{"formula": "Sn₂PtFeNb₂", "sg": "I4̄2d, tetragonal", "case": "-3% biaxial strain in the (100) plane", "xc": "PBEsol+DMFT", "largest lasting moment of a d shell in the paramagnet [μB]": 0.057, "largest instantaneous moment of a d shell [μB]": 1.733}
{"formula": "Ba2IrCu", "sg": "R3m", "xc": "optPBE-vdW", "density of states within about 0.2 eV of the Fermi level [states/eV per atom]": 0.447, "mean Fermi velocity [10⁵ m/s]": 2.892}
{"formula": "Cd₂Na₂RbKTe₄", "sg": "C222, orthorhombic", "xc": "PBEsol", "remark": "doubtful", "mean electronic relative permittivity": 6.452, "long-wavelength refractive index (mean over directions)": 2.540}
{"formula": "KAgAsCl6", "sg": "C2", "xc": "r²SCAN", "remark": "without LO-TO splitting", "highest zone-center phonon frequency [cm-1]": 299}
{"formula": "Ta3MoGa2C2", "sg": "P3m1", "xc": "rev-vdW-DF2", "remark": "doubtful: it includes the strain energy of another functional's geometry", "formation energy [eV/atom]": -0.5}
{"formula": "AgGaY₂", "sg": "Fm3̄m, cubic", "xc": "HSE06", "theoretical band gap [eV]": 0.0}
{"formula": "SrAgO2", "sg": "P4/mmm", "xc": "OFR2", "volume [Å³/atom]": 15}
{"formula": "BiAu₄Ba₄Sb₃", "sg": "P4̄3m, cubic", "xc": "LDA", "formation energy [eV/atom]": -0.7}
{"formula": "AlNbTaTi", "sg": "F4̄3m, cubic", "xc": "SOGGA", "bulk modulus [GPa]": 165}
{"formula": "AgZnSr", "sg": "P6̄m2, hexagonal", "xc": "r²SCAN", "remark": "doubtful", "resistivity times mean free path, ρλ (along c) [10⁻¹⁶ Ω m²]": 17.92}
{"formula": "Pd₇Y", "sg": "Fm3̄m, cubic", "xc": "GFN1-xTB (tight binding)", "lowest optical phonon at the zone centre (negative if imaginary) [cm⁻¹]": 81.53}
{"formula": "Zr2CoNi", "sg": "P21/m", "case": "at 8 GPa", "xc": "HISS", "volume [Å³/atom]": 15}
{"formula": "Al₃InSc₂N₆", "sg": "Pm, monoclinic", "xc": "r²SCAN", "volume [Å³/atom]": 10}
{"formula": "GaInSb₂O₈", "sg": "P1̄, triclinic", "xc": "HSE06", "mean electron effective mass [m_e]": 0.26}
{"formula": "AlGa₅InSb₇", "sg": "R3m, rhombohedral", "xc": "r2SCAN0+SOC", "theoretical smallest direct gap [eV]": 1.257}
{"formula": "Al₃Ta₂Hf₂", "sg": "P6/mmm, hexagonal", "xc": "PBEsol", "density of states within about 0.2 eV of the Fermi level [states/eV per atom]": 0.713, "shear modulus (Hill average) [GPa]": 84.90, "Young's modulus (Hill average) [GPa]": 214.0, "elastic constant C11 [GPa]": 303.8, "elastic constant C12 [GPa]": 72.03, "elastic constant C13 [GPa]": 87.64}
{"formula": "Cu2CdGeSeTe3", "sg": "Cm", "xc": "PBEsol", "formation energy [eV/atom]": -0.2}
{"formula": "Zn2PBr", "sg": "I-42d", "xc": "r2SCAN+D3(BJ)-ATM", "mean electron effective mass [m_e]": 0.19}
{"formula": "Li₂Na₂Cs₄TeSe₃", "sg": "Fmm2, orthorhombic", "xc": "optB88-vdW", "hole mass (harmonic mean over directions) [m_e]": 0.972}
{"formula": "PbSeS", "sg": "Ima2", "xc": "ωB97X", "volume [Å³/atom]": 27}
{"formula": "Au₂SiSb", "sg": "R3̄m, rhombohedral", "case": "on the lattice of Au2GeSb", "xc": "MS-B86bl", "density of states within about 0.2 eV of the Fermi level [states/eV per atom]": 0.410, "mean Fermi velocity [10⁵ m/s]": 10.49}
{"formula": "Nb₃CN₂", "sg": "Ima2, orthorhombic", "xc": "r²SCAN", "volume [Å³/atom]": 12}
{"formula": "SnHfS₄", "sg": "P3m1, trigonal", "case": "+4.5% uniaxial strain along [1-100]", "xc": "PET-OMat-S+D3(BJ) (machine-learned potential)", "volume [Å³/atom]": 23}
{"formula": "SnAu₄La", "sg": "P6/mmm, hexagonal", "xc": "PBEsol", "elastic constant C33 [GPa]": 113.5, "elastic constant C44 [GPa]": 10.10, "Poisson's ratio (Hill average)": 0.432, "longitudinal speed of sound in a polycrystal [km/s]": 2.978, "transverse speed of sound in a polycrystal [km/s]": 1.032, "elastic Debye temperature [K]": 125.5}
{"formula": "Cr₂YSiP", "sg": "I4mm, tetragonal", "xc": "LDA", "remark": "not the ground state", "density of states within about 0.2 eV of the Fermi level [states/eV per atom]": 0.975, "spin polarisation near the Fermi level [%]": 40.14, "largest spin moment on one atom [μB]": 0.948}
{"formula": "CaS2O6", "sg": "R3", "xc": "HSE06+D3(BJ)", "mean electron effective mass [m_e]": 0.93}
{"formula": "Sn₂BaO₃", "sg": "C2/c, monoclinic", "case": "+0.75% shear strain between [001] and [010]", "xc": "DD-PBE0", "theoretical smallest direct gap [eV]": 2.579}
{"formula": "Ga₂SiSe", "sg": "I4̄2d, tetragonal", "case": "+1% biaxial strain in the (100) plane", "xc": "HSE06", "theoretical smallest direct gap [eV]": 1.720}
{"formula": "Zn₄CsP₃", "sg": "P4/mmm, tetragonal", "case": "+2.4% uniaxial strain along [001], other dimensions held", "xc": "r²SCAN", "mean distance to the nearest neighbour [Å]": 2.593, "shortest distance from Zn to its first shell of neighbours [Å]": 2.397, "longest distance from Zn to its first shell of neighbours [Å]": 2.578}
{"formula": "Al₃PAsSb", "sg": "Cm, monoclinic", "case": "+6.75% shear strain between [010] and [001]", "xc": "HSE06", "remark": "without LO-TO splitting", "highest zone-center phonon frequency [cm-1]": 423}
{"formula": "Al₂RuW", "sg": "I4/mmm, tetragonal", "case": "on the lattice of WRuNi2", "xc": "r2SCAN+rVV10", "density of states within about 0.2 eV of the Fermi level [states/eV per atom]": 0.541, "mean Fermi velocity [10⁵ m/s]": 6.696}
{"formula": "Ca₃SSe₂", "sg": "Immm, orthorhombic", "xc": "PBEsol", "static dielectric constant": 12}